DFT results

With the study of a defect in HSE06 (with r2SCAN's lattice and size correction), we obtain for Zn vacancy in Sr2ZnWO6 [P21/c] a HSE06 donor charge transition level below the conduction band minimum of 3.46 eV, a defect acceptor ionization energy E<sub>A</sub> − E<sub>V</sub> calculated with HSE06 of 1.21 eV and a HSE06 energy separation between the deepest defect level and the nearest band edge of 1.21 eV.